indium tellurate (space group P321), V_In defect, 3f position, fractional coordinates 0.71, 0, 0.5, optimal growth conditions for forming this defect by r2SCAN with HSE06 band edges -> formation energy in the +1 charge state with the Fermi level at the valence band maximum 5.36 eV, formation energy in the -2 charge state with the Fermi level at the valence band maximum 10.13 eV, formation energy in the -3 charge state with the Fermi level at the valence band maximum 12.55 eV
NbSbF10 (space group P-1), (010) surface, ending in F over F and F, from the bulk band edges by HSE06 hybrid DFT -> E_vac − E_CBM 5.1 eV
hexagonal gallium(III) nitride, C_Ga-P_N by HSE06 hybrid DFT (remark: C_Ga–P_N(+5) may not be converged; C_Ga–P_N can rearrange into a lower defect) -> total magnetic moment in charge state +5 0 μB
wurtzite gallium(III) arsenide (space group P6₃mc), Gaᵢ defect by DD-RSH-CAM (remark: further charges may be stable) -> (+/0) defect level above the top of the valence band 1.52 eV, (+/0) defect level below the bottom of the conduction band 0.00 eV
Al14 Ca11 O32 (space group C2), Ca_Al defect, Wyckoff 4c, x = 0.02, y = 0.13, z = 0.29, in the chemical potential limit that most favors the defect by r2SCAN with HSE06 band edges (remark: further charges may be stable) -> formation energy in the 0 charge state with the Fermi level at the valence band maximum 3.09 eV, formation energy in the -1 charge state with the Fermi level at the valence band maximum 5.24 eV
ordered W₀.₅Mo₀.₅Se₂ (space group P6̄m2), F_Se defect, on the 2g position, fractional coordinates 0, 0, 0.37 by r2SCAN+rVV10 with HSE06 band edges -> emission linewidth at 300 K for electron capture by the +1 charge state 0.30 eV
In1 Se3 Si1 (space group C2/m), (201̄) surface, Se-terminated, with Se and In beneath, from the bulk band edges by r2SCAN+rVV10 -> IP 5.4 eV
β-tungsten monoboride, (001) surface, WB-terminated, with WB beneath by r2SCAN meta-GGA -> mean in-plane tensile surface stress 3.9 N/m
Mn3Co4Si (space group I4/mmm), (001) surface, ending in MnSi over 2 Co and, on the other side, ending in 2 Co over 2 Mn by r2SCAN meta-GGA -> surface energy averaged over both terminations 2.29 J/m^2, average isotropic surface stress (positive = tensile) 2.1 N/m
Al1 As1 Cd1 Se1 (space group R3m), V_Cd defect by DD-RSH-CAM -> (−/2−) defect level above the top of the valence band 1.28 eV, (−/2−) defect level below the bottom of the conduction band 1.06 eV
Ba₄GeAsP₃ (space group P4̄3n), random solid solution by r2SCAN+rVV10 -> mixing energy 1.5 meV/atom, Ω (regular solution model) 0.018 eV per shared site, crystal density 4.59 g/cm3, V/V_Vegard − 1 0.0 %
Sb2S3 (space group C2/m), Mg on Sb's site, site 4i at 0.25 0 0.68, in the growth that favours it most by r2SCAN+rVV10 with HSE06 band edges -> defect formation energy with EF halfway between the VBM and CBM 0.57 eV
Al3 Cu1 P2 Se2 (space group P4̄m2), self-localized electron by r2SCAN meta-GGA (remark: no self-trapped carrier was found) -> self-trapping energy EST 0.00 eV
CuGaS1.5Se0.5 (space group I-42d), random alloy by HSE06 hybrid DFT -> theoretical band gap 1.9 eV; vs experiment: undoped CuGaS1.5Se0.5 (alloy, I-42d): optical gap 2.14 eV (temperature not clearly stated, probably 77 K, absorption)
Au3 In4 La1 (space group P4/mmm), (100) surface, terminated by a half-occupied layer of Au₂In₂, with LaAuIn₂ beneath by r2SCAN meta-GGA -> mean in-plane tensile surface stress 1.3 N/m
In1 S3 Si1 (space group P3̄1m), (21̄1̄5) surface, terminated by S (out of In₂S₆), with 3 S (out of In₂S₆), Si, In₂S₃ (out of In₂S₆), Si, Si, In₂S₅ (out of In₂S₆) and Si beneath by r2SCAN+rVV10 -> surface energy γ 0.5 J/m^2
NdAuAl (space group Pnma), (101) surface, ending in Nd over NdAu by r2SCAN meta-GGA -> mean in-plane tensile surface stress 0.8 N/m
ZnTiₓGe₁₋ₓO₃ (x = 0.5) (space group R3̄), random solid solution by r2SCAN meta-GGA -> atomic volume 10 Å3/atom
15R-zinc(II) sulfide, Zn_S defect, 3a (0, 0, 0.32) by HSE06 hybrid DFT (remark: further charges may be stable) -> (−/2−) defect level above the top of the valence band 3.33 eV, (−/2−) defect level below the bottom of the conduction band 0.10 eV
Cs1 La1 O12 P4 (space group P2₁), (102̄) surface, terminated by a half-occupied layer of O, with O beneath, from the bulk band edges by r2SCAN meta-GGA -> E_vac − E_CBM 2.5 eV
Ca1 Lu2 O4 (space group Pnma), V_O defect, on the 4c site with fractional coordinates (0.49, 0.25, 0.29) by r2SCAN with HSE06 band edges (remark: further charges may be stable) -> number of unpaired electrons per defect of charge +2 0.00, number of unpaired electrons per defect of charge +1 1, number of unpaired electrons per defect of charge 0 0.00
Cd2BeO3 (space group Cmc21), Cl on O's site, site 8b at 0.14 0.19 0.55 by DD-RSH-CAM (remark: further charges may be stable) -> (+/0) defect level above the top of the valence band 3.07 eV, (+/0) defect level below the bottom of the conduction band 0.03 eV
B1 Ga7 N8 (space group Cm), V_B defect by r2SCAN with HSE06 band edges -> number of unpaired electrons per defect of charge -2 1, number of unpaired electrons per defect of charge -3 0.00
ilmenite-type zinc metastannate (space group R3̄), Al_Sn defect, under the most favorable growth conditions for the defect by r2SCAN with HSE06 band edges (remark: further charges may be stable) -> formation energy in the +1 charge state with the Fermi level at the valence band maximum 2.17 eV, formation energy in the 0 charge state with the Fermi level at the valence band maximum 1.98 eV, formation energy in the -1 charge state with the Fermi level at the valence band maximum 3.19 eV